[HSE06 (VASP, unrelaxed)] P_Ge at the a-Ti0.50(Si,Ge)0.50/Si0.5Ge0.5 contact (plane 4, site 3, 1 Ge + 3 Si neighbours, sample 6): segregation energy relative to the bulk = -0.51 eV, electron barrier height shift = -0.750 eV
[HSE06+SOC] Se for Si in plane 2 (site 4, with 1 Co and 4 Si as neighbours) at a contact of amorphous Co0.50Si0.50 on Si, sample 2: segregation energy relative to the bulk = -1.70 eV, electron barrier height shift = -0.660 eV
[r²SCAN (our DFT code, unrelaxed, spin orbit: False)] interstitial Sn in the amorphous film of an a-Ti0.50Si0.50/Si contact (site 2, 3 Ti and 6 Si neighbors, sample 1): segregation energy relative to the bulk = 5.59 eV, electron barrier height shift = -0.026 eV
[r²SCAN (our DFT code, unrelaxed)] B substituting for Si in plane 3 (site 1, 4 Si neighbors) at the a-Ti0.50Si0.50/Si interface, wide sample 1: segregation energy relative to the bulk = -0.93 eV, electron barrier height shift = 0.178 eV
[r²SCAN (VASP, relaxed)] substitutional Ga dopant on the Si site with 7 Ti and 2 Si neighbours (site 11) in an amorphous Ti0.50(Si,Ge)0.50 contact layer on Si0.5Ge0.5 (sample 7): segregation energy relative to the bulk = -0.14 eV, electron barrier height shift = 0.031 eV, excess volume introduced by the dopant = 1.99 Å³
[r²SCAN (our DFT code, on VASP's structure)] As impurity occupying Si site 2 in layer 3 of an amorphous Ti0.50(Si,Ge)0.50 contact to Si0.5Ge0.5 (2 Ge and 2 Si neighbors, wide sample 10): segregation energy relative to the bulk = -0.65 eV, electron barrier height shift = -0.310 eV
[r²SCAN (our DFT code, on VASP's structure)] As for Si in plane 3 (site 4, with 4 Si as neighbours) at a contact of amorphous Ti0.50Si0.50 on Si, sample 15: segregation energy relative to the bulk = -0.47 eV, electron barrier height shift = -0.480 eV
[HSE06+SOC] amorphous Ti0.50(Si,Ge)0.50 contact on Si0.5Ge0.5 (sample 10) with S next to 3 Ti, 1 Ge and 3 Si atoms at void site 3 of the film: segregation energy relative to the bulk = -2.71 eV, electron barrier height shift = -0.03 eV